* clean p(2×2)-reconstructed Ge(100) surface with buckled dimers, etch step (*Ge)2(*GeCl)GeCl → the surface without it + GeCl2(g) (GeCl2 leaving, with its neighbour's Cl; once the site has reacted with 1 Cl2), A = 1.28 nm² per surface cell: HSE06-D3(BJ)//r²SCAN+rVV10 (remark: not checked against measurements; for the first to leave a perfect terrace; it's only for a move to another site; other bonds change too) ΔEr for forming the adsorbed products, before they desorb 2.38 eV
* the reaction Hf(N(CH3)2)N* + H* → HfN* + HN(CH3)2* on Hf/N-terminated HfN(100): r²SCAN+rVV10//rev-vdW-DF2 (remark: this method puts whole depositions too far uphill; the program warned about an electronic state) ΔE of reaction with adsorbates at infinite separation 1.40 eV
* NH₂/NH-terminated amorphous Si₃N₄ (4.3 NH₂/nm², 4.3 NH/nm²), reaction N-H* + APTES → N-Si(OEt)2(C3H8N)* + EtOH (APTES = (3-aminopropyl)triethoxysilane), slab cell with a surface area of 1.16 nm²: r²SCAN+rVV10 (remark: not checked against measurements; its edge-sharing tetrahedra may be unusually reactive; one patch of a glass that a learned potential made; the slab has a lower form) reaction energy to the adsorbed products, relative to the separated reactants -0.57 eV, reaction energy including product desorption, relative to the separated reactants 0.10 eV, E(separated products) − E(separated reactants), with the surface annealed -0.16 eV, desorption energy E_des of the gas-phase product 0.67 eV
* SnO₂ (amorphous), reaction Sn-O + HF → Sn-F + H-O of one molecule with one Sn-O bond, for one representative 2.02 Å Sn–O bond, attacked Sn coordinated by 6 O, leaving O by 3 Sn, at 123° and 139° to the breaking bond: r²SCAN on r²SCAN+rVV10 geometries (remark: the same calculation in r2SCAN+rVV10 missed its lab check on reaction energies; a learned potential made the glass; other bonds change too; the search is unsure in glasses with a metal; the molecule splits at another bond first; the attacked bond doesn't fully break) energy of the product minus that of the free molecule plus the empty glass 0.11 eV
* dissociative splitting of H₂(ads) to 2 H(ads) over Al-terminated Al₃Ta (110): r²SCAN+rVV10//rev-vdW-DF2 (remark: not checked against measurements) ΔE of reaction with adsorbates at infinite separation 0.15 eV
* bare W(110), reaction C4H10N* → C4H9* + HN* at a full inhibitor layer of butylamine (bound by BuNH2 → C4H10N* + ½ H2; 6.1 per nm²), 1.48 nm² cell: optB88-vdW//r²SCAN+rVV10 (remark: r2SCAN+rVV10 missed its lab check on layers' densities and losses; the products may lie far above their lowest places) reaction energy excluding product desorption -0.23 eV
* Ir(111) with 1.0 F per nm² on its terrace, etch step *IrF2 + *F → IrF3(g) (the Ir is an adatom, and takes F from the terrace), 1.02 nm² cell: r²SCAN+rVV10 (remark: not checked against measurements; a structure isn't fully relaxed; the open-shell product is less sure) net reaction energy after product desorption 3.83 eV, desorption energy of the product molecule 4.32 eV
* dehydrated amorphous SiO₂ with 1.4 free OH groups per nm² and strained, exposed Si atoms, reaction SiH3Me → SiH2Me* + H* (opening one of the surface's Si-O bonds; SiH3Me = methylsilane), slab cell with a surface area of 1.45 nm²: rev-vdW-DF2//r²SCAN+rVV10 (remark: not checked against measurements; one patch of a glass that a learned potential made; the slab has a lower form) reaction energy to the adsorbed products, relative to the separated reactants -1.62 eV
* H₂O* + Br* → HBr* + OH* on the Si-terminated (101̄1) surface of hexagonal MoSi₂: optB88-vdW//rev-vdW-DF2 (remark: not checked against measurements; the surface itself rearranges) ΔE of reaction with adsorbates at infinite separation 0.32 eV
* the reaction CH3CHCH2* → CH3CHCH* + H* on Al-terminated γ-TiAl(110): r²SCAN+rVV10//rev-vdW-DF2 (remark: not checked against measurements; the slab's lower magnetic state isn't used) ΔE of reaction with adsorbates at infinite separation -0.62 eV
* *CH₃CHO → *CH₃CO + *H on CoSi₂(111) (Si-terminated): r²SCAN+rVV10//rev-vdW-DF2 (remark: not checked against measurements) ΔE of reaction with adsorbates at infinite separation -0.36 eV
* F-covered NiAl(110) (9.7 F/nm² on the terrace), etch step *NiF + *F → NiF2(g) (the Ni is an adatom, and takes F from the terrace), A = 0.92 nm² per surface cell: rev-vdW-DF2//r²SCAN+rVV10 (remark: not checked against measurements; its electronic state is in doubt; other bonds change too) ΔEr for forming the adsorbed products, before they desorb -0.57 eV